| compound | case | theory | remark | result |
|---|---|---|---|---|
| reaction Al(CH3CH(CH2)CH3)3* → Al(CH3CH(CH2)CH3)2* + CH3CH(CH2)CH3* on Al-terminated θ-CuAl2(001) | - | r2SCAN+rVV10//rev-vdW-DF2 | the same calculation in rev-vdW-DF2 missed its lab check; no saddle, as the path falls straight to the products | peak energy of the proposed reaction pathway with respect to the adsorbed reactant 0.14 eV; barrier along the proposed path, relative to the gas-phase reactant -1.24 eV |
| loss of one Br atom from adsorbed SiBrI3 to the surface, forming SiI3* and Br*, on Si-terminated TiSi2 (C54) (111) | - | RPBE//rev-vdW-DF2 | only an estimate, as no saddle converged | transition-state energy referenced to the vapor-phase reactant 0.52 eV |
| aqueous cleavage of the B-N bond of B(NH2)(OH)-NHB(NH2)2 (a cluster model of boron nitride) by F⁻ | explicit solvation by 3 further H2O, 1 mol dm⁻³ etchant, associative mechanism as an alternative to the lowest route found | LC-ωPBE-D3(BJ)/SMD//B3LYP-D4 | this method missed its lab check | Δ‡G at 25 °C (greatest increase from the reactants or any preceding local minimum) 106.5 kJ mol⁻¹ |
| amorphous In-Zn oxide (In:Zn = 5:1) | Zn atom (neighbours O at 1.89, 1.92, 2.00 and 2.01 Å; nearest metal In at 2.93 Å), defect-free, quenched sample 2 | DFT-r2SCAN | not checked against measurements; a learned potential made the glass | ΔE_B(Zn 1s, initial state) with respect to the pristine-film Zn average 0.02 eV |